Computed values

[PET-OMat-S (machine-learned potential)] Zr4PtPd3Ge4 in Pm: volume per atom = 17 Å³/atom